A neutral In antisite on the Sb site (In$_{Sb}$) (next to 3 Al and 1 In) in InAl$_2$Sb$_3$ (P3m1, No. 156) (24-site supercell, all Δμ = 0 relative to the elemental phases) was studied in PBEsol+D3 (remark: doubtful: it includes the strain energy of another functional's geometry), where its E$_{form}$ equals 1.72 eV.
The (11$\bar{2}$0) facet of InGaAlP$_3$ (P3m1, No. 156) (7.9-Å-thick slab) was studied in rSCAN, where its ionization potential (IP) equals 5.77 eV.
Within DFT-PBEsol, the (010) facet of PtPdSi$_2$ (P2$_1$/m, No. 11) (3.6-Å-thick slab) is found to have a work function Φ of 4.94 eV.
Within DFT (LDA), a neutral Si vacancy (V$_{Si}$) (next to 4 Si and 4 Zr) in C49 ZrSi$_2$ (Si-rich limit, 54-atom supercell) (remark: doubtful: it includes the strain energy of another functional's geometry) is found to have an E$_{form}$ of 1.79 eV.